DFT results

cubic SrHfO3 (Pm-3m), +1.6% uniaxial strain along [110]; PBE; lowest zone-center optical phonon frequency (negative if imaginary) -49.22 cm-1; average electronic part of the relative permittivity 4.365; n_∞ (orientational average) 2.089
ordered In0.8Al0.2P0.4Sb0.6 (R3m, no. 160); PET-OMAD-S+D3(BJ) (machine-learned potential); lowest zone-center optical phonon frequency (negative if imaginary) 21.25 cm-1